Calculated properties

compound	space group	method	calculated electronic band gap [eV]	experiment
L12 InMg₃	Pm3̄m	HSE12s	0.00	band gap = 0 eV (AuCu3 type, a metal, no gap)
Ba₂NH (barium hydride nitride)	P3̄m1	optB88-vdW	1.52	-